Calculated properties

At the LDA on r²SCAN+rVV10 geometries level, a free-standing HfO2 slab (parent phase: polar orthorhombic Pca21, orientation: (101), cation layers: 8) (polar axis [001], H2O-covered surfaces (5 H2O/36 Å² each)) (remark: the same calculation in r2SCAN+rVV10 missed its lab check; includes the effect of the field from its faces' net charge; it may have no barrier to the lower form; only metastable) shows an E_ads per H2O on the clean slab (negative if exothermic) of -1.555 eV. At the r²SCAN+rVV10 level, a free-standing (011) film of 8 cation layers cut from polar orthorhombic (Pca21) ZrO2 (polar axis c, at +1.5% biaxial strain, with 1 × (OH⁻ added on the positive face and H⁺ added on the negative face) per 39 Å² cell) (remark: not checked against measurements; rough, as the bare film leaves this phase) shows a H2O uptake energy of the bare film, normalised to the number of charge pairs placed on its faces (negative if favourable) of -1.118 eV. At the LDA on r²SCAN+rVV10 geometries level, a free-standing Hf0.5Zr0.5O2 slab (parent phase: polar orthorhombic Pca21, orientation: (001), cation layers: 6) (polar axis ∥ c, alternating Hf/Zr planes, 3 H2O added per face per 26 Å², +/− faces from as-cut P) (remark: the same calculation in r2SCAN+rVV10 missed its lab check; the film left that phase as it relaxed, and what it became depends on the search; rough, as the bare film leaves this phase) shows an E_ads per H2O on the clean slab (negative if exothermic) of -1.559 eV.